Calculated properties

InGaO$_{3}$ (R3c, rhombohedral), (0001) in-plane biaxial strain of +3% by DFT (PBEsol) → mean electron effective mass 0.15 m_e
Rb2Y2S3O (Pm) by r2SCAN meta-GGA (remark: doubtful) → mean electron effective mass 0.61 m_e
ZrOS (F$\bar{4}$3m, cubic) by DFT (PBE) → mean electron effective mass 0.48 m_e
LuTaO$_{4}$ (I$\bar{4}$m2, tetragonal) by WC (remark: doubtful) → mean electron effective mass 0.48 m_e